| Crystal | Space group | Method | Energy of the lowest competing structure from a structure search relative to this crystal (both relaxed with an MLIP only) [meV per atom] |
|---|---|---|---|
| TaBe$_{2}$B$_{2}$ | No. 139 | a learned potential | 48 |